DFT results

PBE predicts that fluorite CdF2 [Fm-3m] (+2.4% biaxial strain in the (111) plane, other dimensions held) has a minimum optical phonon frequency ω_min at the Γ point (imaginary modes negative) of 161.3 1/cm, an average high-frequency dielectric constant of 2.835, a long-wavelength index of refraction (isotropic average) of 1.684 and a Δn (ne − no) of 0.006. In the lab, unstrained CdF2 (C1 (fluorite), Fm-3m) shows a refractive index of 1.56 (at 589 nm). In the lab, unstrained CdF2 (fluorite, Fm-3m) shows an electronic permittivity of 2.4 (80 K). r2SCAN predicts that Rb5Mn2FeO6 [I-42d] has a largest on-site spin moment of 4.230 Bohr magnetons. SevenNet-l3i5 (machine-learned potential) predicts that Hf3ZrO8 [P-43m] has a V/N of 11 Å3/atom. PET-OMAD-S (machine-learned potential) predicts that W4Ag [I4/m] has a V/N of 16 Å3/atom. SCAN predicts that HfTiN [Cmmm] (-1% uniaxial strain along [100]) has a D(E) averaged from about 0.2 eV below to about 0.2 eV above EF of 0.435 states/eV per atom. PBEsol predicts that TiBi2AlO6 [R-3] (+2.4% biaxial strain in the (0001) plane) has a calculated VBM–CBM gap of 0.0 eV. WC gives Al4Sb3P [P-43m] a hole effective mass (harmonic mean over directions) of 0.192 m0. PBE+D4 predicts that Na6O2BrI [P4/mmm] (+1% biaxial strain in the (100) plane) has a hole effective mass (harmonic mean over directions) of 1.383 m0. r2SCAN predicts that SiSn [Fm-3m] (remark: doubtful) has an E − E(Amm2) of -8.44 meV atom⁻¹. LDA gives PbSiGe2 [P-4m2] an E_f of 0.2 eV per atom. r2SCAN predicts that Ta2MoCd [Fm-3m] has a V/N of 18 Å3/atom. MACE-MPA-0 (machine-learned potential) gives FeCo2Sn3 [Cmmm] a VRH shear modulus G of 62.59 GPa and a Young's modulus (Voigt–Reuss–Hill average) of 159.6 GPa. PBE gives Cs2RbI3 [I4/mmm] (+3% uniaxial strain along [001]) a strain energy of 2.730 meV atom⁻¹ and an axial stress under uniaxial loading (tensile positive) of 0.459 GPa. PBE+U predicts that Ca3CoNiO6 [R-3c] has a V/N of 12 Å3/atom. PBE predicts that Ti2CO2 [I-4m2] (+3% uniaxial strain along [100]) has a strain energy of 6.152 meV atom⁻¹ and an axial stress under uniaxial loading (tensile positive) of 4.798 GPa. MACE-MPA-0 (machine-learned potential) gives VMo2N3 [P-6m2] a VRH shear modulus G of 169.9 GPa, a Young's modulus (Voigt–Reuss–Hill average) of 442.0 GPa, an elastic stiffness constant C11 of 573.4 GPa, an elastic stiffness constant C12 of 254.0 GPa, an elastic stiffness constant C13 of 243.2 GPa and an elastic stiffness constant C33 of 711.7 GPa. PBEsol predicts that In4AlN5 [R-3m] (on the lattice of Sc4AlN5) has a mean nearest-neighbour (NN) spacing of 2.180 Å and an average nearest-neighbor distance at the 6-coordinate In site of 2.231 Å. PBEsol predicts that La2CdGa [Amm2] has a calculated VBM–CBM gap of 0.0 eV. r2SCAN predicts that Pb3Zr2O7 [I4/mmm] (at 3 GPa) has a V/N of 15 Å3/atom. LDA+U gives CoCdCr4O8 [F-43m] (remark: not the ground state) a magnetization M of 1.1 μB per atom. MACE-MPA-0 (machine-learned potential) predicts that Ga4PAsSb2 [Cm] (-1% biaxial strain in the (001) plane) has a V/N of 25 Å3/atom. MACE-MPA-0 (machine-learned potential) predicts that Pb5S2Se3 [C2/m] has a V/N of 29 Å3/atom. PBEsol gives Os2FeSn [Fm-3m] an elastic stiffness constant C12 of 202.7 GPa, an elastic stiffness constant C44 of 120.1 GPa, a largest on-site spin moment of 2.981 Bohr magnetons, a Voigt-Reuss-Hill Poisson ratio ν_VRH of 0.330, a vL (polycrystal) of 4.901 km/s and a polycrystalline shear wave velocity of 2.470 km/s. SCAN predicts that La3YO6 [Pm] (-0.5% biaxial strain in the (001) plane) has an electron band mass of 1.23 m0. PBEsol predicts that Sr2MnCoO6 [P4/mmm] (-2% uniaxial strain along [110]) has a V/N of 11 Å3/atom. PET-OMAD-S (machine-learned potential) predicts that VMo4 [Fmmm] (-4.5% uniaxial strain along [100]) has a strain energy of 31.82 meV atom⁻¹ and an axial stress under uniaxial loading (tensile positive) of -15.56 GPa. PBEsol predicts that NbZrO4 [P4/mmm] (+2.4% uniaxial strain along [110]) has a V/N of 11 Å3/atom. PET-OMat-S (machine-learned potential) gives Ru2GeSi [P21] (+1.5% biaxial strain in the (001) plane, other dimensions held) (remark: without LO-TO splitting) a maximum zone-center phonon frequency (no LO-TO splitting) of 397 1/cm. PBEsol predicts that LuYFe4 [F-43m] has a V/N of 15 Å3/atom. PBE+D3(BJ) predicts that Mg2Br3I [P3m1] (-1.5% uniaxial strain along [11-20]) has a minimum optical phonon frequency ω_min at the Γ point (imaginary modes negative) of 22.22 1/cm and an average high-frequency dielectric constant of 3.717. MEAM (force field) gives Fe9Co7 [Pm-3m] (-1.6% uniaxial strain along [110]) a strain energy of 1.846 meV atom⁻¹ and an axial stress under uniaxial loading (tensile positive) of -3.068 GPa. r2SCAN gives Ge4SnSiN8 [R3m] (-0.5% biaxial strain in the (0001) plane) a hole effective mass (harmonic mean over directions) of 0.720 m0, a strain energy of 0.980 meV atom⁻¹ and a half-trace of the in-plane stress tensor (compression negative) of -3.106 GPa.